Computed values

| Crystal | Symmetry | Functional | Calculated bandgap energy [eV] |
|---|---|---|---|
| rhombohedral GaAl4As3Bi2 | No. 160 | DFT (LDA) | 0.0 |
| K2SiP2 | Ibam | DFT (LDA) | 1.0 |
| tetragonal Hf2CuAs3 | No. 115 | DFT-PBEsol | 0.0 |
| Ca2SrWO6 | C2/m | DFT-HSE06 | 4.4 |